DFT results

O-deficient site (V_O) with added Cl close to the a-SiO2/a-InGaZnO4 interface, 0.3 Å into the amorphous SiO2 from interface 1 / DFT (r2SCAN) (remark: one site in one model; not checked against measurements) / binding energy (positive if bound) relative to a free Cl atom (charge +1 before and after) 3.67 eV
an O vacancy with added Cl near the interface of amorphous HfO2 on amorphous In2O3, 1.0 Å into the amorphous HfO2 from interface 1 / HISS (remark: one site in one model; not checked against measurements) / binding energy (positive if bound) relative to a free Cl atom (charge +1 before and after) 4.43 eV
Si dangling bond (backed by three O) with added Cl near the interface of SiO2 on Si(001), 3.1 Å into the amorphous SiO2 from interface 1 / DFT (r2SCAN) (remark: one site in one model; the site was built around H, so may be tight; a lower structure may be missing; not checked against measurements) / binding energy (positive if bound) relative to a free Cl atom (charge 0 before and after) 5.10 eV / binding energy (positive if bound) relative to a free Cl atom (Fermi level at the VBM of Si) 5.10 eV / binding energy (positive if bound) relative to a free Cl atom (Fermi level at mid-gap of Si) 5.10 eV / binding energy (positive if bound) relative to a free Cl atom (Fermi level at the CBM of Si) 5.10 eV
Si dangling bond (backed by three N) with added Cl near the interface of SiO2 on Si3N4, 2.0 Å into the amorphous Si3N4 from interface 1 / HISS (remark: one site in one model; the site was built around H, so may be tight; a lower structure may be missing; not checked against measurements) / binding energy (positive if bound) relative to a free Cl atom (charge 0 before and after) 4.55 eV / binding energy (positive if bound) relative to a free Cl atom (Fermi level at the VBM of amorphous Si3N4) 3.04 eV / binding energy (positive if bound) relative to a free Cl atom (Fermi level at mid-gap of amorphous Si3N4) 4.55 eV / binding energy (positive if bound) relative to a free Cl atom (Fermi level at the CBM of amorphous Si3N4) 2.70 eV
As dangling bond (backed by one Al, one Ga and one In) with added Cl near the interface of Al2O3 on As-terminated In0.5Ga0.5As(001), 0.8 Å into the In0.5Ga0.5As from interface 2, the lower As-terminated (001) face of In0.5Ga0.5As against Al2O3 / HISS (remark: one site in one model; the site was built around H, so may be tight; a lower structure may be missing; the passivant doesn't stay bonded at the defect; includes a wider rearrangement of the stack; the defect moves or rebonds away from this site; not checked against measurements) / binding energy (positive if bound) relative to a free Cl atom (Fermi level at the CBM of In0.5Ga0.5As) 3.24 eV
O-deficient site (V_O) with added Cl close to the a-Al2O3/a-InGaZnO4 interface, 0.7 Å into the amorphous InGaZnO4 from interface 2 / hybrid DFT (HSE06) (remark: one site in one model; a lower structure may be missing; not checked against measurements) / binding energy (positive if bound) relative to a free Cl atom (Fermi level at the VBM of amorphous InGaZnO4) 0.63 eV / binding energy (positive if bound) relative to a free Cl atom (Fermi level at mid-gap of amorphous InGaZnO4) 1.94 eV / binding energy (positive if bound) relative to a free Cl atom (Fermi level at the CBM of amorphous InGaZnO4) 3.25 eV
near-interface Si2O≡Si• center with added Cl in Al2O3/Si(001), 0.6 Å into the Si from interface 2, the lower (001) face of Si against Al2O3 / DFT (r2SCAN) (remark: one site in one model; the site was built around H, so may be tight; a lower structure may be missing; not checked against measurements) / binding energy (positive if bound) relative to a free Cl atom (charge 0 before and after) 4.25 eV / binding energy (positive if bound) relative to a free Cl atom (Fermi level at the VBM of Si) 4.25 eV / binding energy (positive if bound) relative to a free Cl atom (Fermi level at mid-gap of Si) 4.15 eV / binding energy (positive if bound) relative to a free Cl atom (Fermi level at the CBM of Si) 3.77 eV
Si dangling bond (backed by two Ge and one O) with added Cl near the interface of HfO2/SiO2 on Si0.75Ge0.25(001) strained to Si, 0.4 Å into the Si0.75Ge0.25 from interface 4, the lower (001) face of Si0.75Ge0.25 against SiO2 / HISS (remark: one site in one model; the site was built around H, so may be tight; a lower structure may be missing; not checked against measurements) / binding energy (positive if bound) relative to a free Cl atom (charge 0 before and after) 4.40 eV / binding energy (positive if bound) relative to a free Cl atom (Fermi level at the VBM of Si0.75Ge0.25) 4.34 eV / binding energy (positive if bound) relative to a free Cl atom (Fermi level at mid-gap of Si0.75Ge0.25) 4.40 eV / binding energy (positive if bound) relative to a free Cl atom (Fermi level at the CBM of Si0.75Ge0.25) 4.27 eV